{"formula": "InAl4N2P3", "sg": "R3m", "xc": "DFT (r2SCAN)", "volume [Å³ per atom]": 17.3}
{"formula": "BaMgAg", "sg": "P-6m2", "xc": "SG4", "volume [Å³ per atom]": 31.5}